According to vdW-DF-cx, a neutral Sb vacancy in Rb5AgSb2 (space group R-3m) (32-atom cell, from the pure elements) (remark: doubtful: it includes the strain energy of another functional's geometry) has an E_form of 3.31 eV.
At the PET-MAD-S 1.6 (machine-learned potential) level, ScIn₂N₃ (space group P3m1, #156) shows a ΔHf of -0.69 eV atom⁻¹.
At the LDA level, the Au₂Bi₃(0001) surface (space group P6₃/mmc, #194) (6.7 Å slab) shows a workfunction of 4.45 eV.
At the PBEsol level, pyrite-type palladium dinitride (space group Pa3̄, #205) shows a computed E_LUMO − E_HOMO of 0.000 eV.